DFT results

Crystal  Symmetry  Case  Method  Remark  Result
Ta₂CrB₆  P6/mmm, hexagonal  C substituting for B (site 1 of 2), 1 of 24 replaced  HSE  -  DOS within ~0.4 eV of EF 0.208 states/eV per atom; electron spin polarization in an energy window around EF -1.19 %; total spin moment per cell 10.5 μ_B; largest local spin magnetic moment μ_spin 2.826 μ_B
Hf3Ta2NbC6  P3m1  Zr substituting for Hf (site 2 of 3), 1 in 9  r²SCAN  -  DOS within ~0.4 eV of EF 0.239 states/eV per atom
CaYRhGa  Amm2, orthorhombic  Pb substituting for Ga, 25% Pb-doped  GGA-PBEsol  -  DOS within ~0.4 eV of EF 0.689 states/eV per atom
Nb₂SiSTe  P3m1, trigonal  -  HSEsol  -  DOS within ~0.4 eV of EF 0.266 states/eV per atom
La₄SnSb₂  I-42d, tetragonal  Ga substituting for Sn, 1 of 4 replaced  TASK  -  DOS within ~0.4 eV of EF 0.802 states/eV per atom
spinel Mg₂VO₄  -  -  r²SCAN  doubtful: this method may have relaxed the cell to another structure than the given one  DOS within ~0.4 eV of EF 0.191 states/eV per atom
Ca₃AuAl₃Ge₂  P31m, trigonal  Pb substituting for Al, 1 of 9 replaced  mBEEF  -  DOS within ~0.4 eV of EF 0.217 states/eV per atom
GaAl₃N₂As₂  P3m1, trigonal  -  vdW-DF-cx  -  DOS within ~0.4 eV of EF 0.110 states/eV per atom
TiWRu3Co3  P4mm  -  r2SCAN+rVV10+SOC  -  DOS within ~0.4 eV of EF 1.042 states/eV per atom
SrZnSi  P63/mmc  -  r2SCAN+SOC  doubtful: the average over energy may be far from the value at the Fermi level itself, and can even change the other way  DOS within ~0.4 eV of EF 0.221 states/eV per atom
Y₂Sc₂O  P4/mmm, tetragonal  -  HSE  -  DOS within ~0.4 eV of EF 0.747 states/eV per atom
IrRhGe₄  I4₁/amd, tetragonal  -  HSE  -  DOS within ~0.4 eV of EF 0.325 states/eV per atom
Mg₂CuGa₈  Cmmm, orthorhombic  Cd substituting for Ga (site 1 of 3), 1 of 24 replaced  GGA-PBEsol  -  DOS within ~0.4 eV of EF 0.368 states/eV per atom
Pd₅AuIn₂  I4/mmm, tetragonal  neutral antisite In on the Pd sublattice (next to 4 In and 8 Pd), simulation box of 32 atoms  GGA-PBEsol  doubtful  DOS within ~0.4 eV of EF 0.315 states/eV per atom
V₅RhSi₂  P-4m2, tetragonal  neutral Si monovacancy, simulation box of 32 atoms  r²SCAN  -  DOS within ~0.4 eV of EF 0.697 states/eV per atom
Ta3B4  Immm  Ga substituting for B (9-fold site), 1 in 20  r²SCAN  -  DOS within ~0.4 eV of EF 0.270 states/eV per atom
CaPd₁₂Sn₃  P4/mmm, tetragonal  Sb substituting for Sn (site 2 of 2), 1 of 6 replaced  HSE  -  DOS within ~0.4 eV of EF 0.237 states/eV per atom
Ca₂In₈Ga  P4/mmm, tetragonal  -  GGA-PBEsol  doubtful: it relaxed to a cell whose proportions differ from the given one's by over 8%  DOS within ~0.4 eV of EF 0.456 states/eV per atom
TaRh₂Ni  P4/mmm, tetragonal  neutral Rh monovacancy, simulation box of 32 atoms  r²SCAN  -  DOS within ~0.4 eV of EF 0.606 states/eV per atom
Sr₄Ag  Pm-3m, cubic  -  r²SCAN  -  DOS within ~0.4 eV of EF 1.014 states/eV per atom
YbGd₂In₃  P-3m1, trigonal  -  DFT-LDA  -  DOS within ~0.4 eV of EF 2.937 states/eV per atom; electron spin polarization in an energy window around EF -34.69 %; largest local spin magnetic moment μ_spin 6.961 μ_B
HfSe3  P21/m  Re substituting for Se (site 1 of 3), 1 in 24  rVV10  -  DOS within ~0.4 eV of EF 0.264 states/eV per atom
Fe₂NiTe₂  -  two-dimensional crystal  GGA-PBEsol  -  DOS within ~0.4 eV of EF 0.842 states/eV per atom; electron spin polarization in an energy window around EF -29.38 %; largest local spin magnetic moment μ_spin 2.250 μ_B
Zr₃NiCu₂Al₃  P31m, trigonal  Zn substituting for Cu, 1 of 6 replaced  GGA-PBEsol  -  DOS within ~0.4 eV of EF 0.524 states/eV per atom